Within DFT (PBE), δ′-NbN (10-10) in #194 (7.7 Å slab) is found to have a mean nearest-neighbour (NN) spacing of 2.156 angstrom, a z_max − z_min of the slab's atomic positions of 6.448 angstrom and a shortest interatomic distance of 2.127 angstrom.